Computed values

We ran HSEsol on InGaO3 [R-3] and found that its calculated bandgap is 3.3 eV. Measurements on InGaO3 (β-Ga2O3 type, C2/m) find a band gap of 3.3 eV (approximate).
We ran DFT-r2SCAN on TlGeI$_3$ [R3m] (+1.6% uniaxial strain along [0001]) and found that its atomic volume is 44 Å³ per atom.